{"formula": "Al1 In1 S2", "sg": "C2/m, no. 12", "xc": "r2SCAN+rVV10", "d_min(In–any atom) [Å]": 2.707}